DFT results

We ran r²SCAN+rVV10 on a gain peak (mostly the antisymmetric deformation of CH3 bonded to C; the lower in wavenumber of 2 such) in the infrared difference spectrum (after less before, reacting groups only, field normal to the surface, 20 cm-1 line width) of the step Si-H* + Hf(NEt2)4 → Si-Hf(NEt2)3* + HNEt2 on Si(100)-(2×1), with one H on each dimer atom (1.2 nm² cell) (remark: not checked against measurements; the product may have lower forms) and found that its ΔI_IR gained per cell (equal-height single line) is 10 km/mol.
We ran r²SCAN on r²SCAN+rVV10 geometries on an O atom (bonded to H and C; donating an H bond to F) of intact adsorbed CF3COOH on fluorinated monoclinic HfO2(-111) with a surface F density of 18.3 × 10¹⁴ cm⁻² (adsorbate coverage of 0.76 per nm²) (remark: the surface is metastable, as it has a lower form; a bond of the surface opens) and found that its Q_Bader of O (ground state) is -1.20 e, its Bader charge on core-ionised O, counting the hole's positive charge is -0.72 e and its Bader electron gain ΔN of the adsorbate in response to core ionization (overestimates the transferred charge) is 0.13.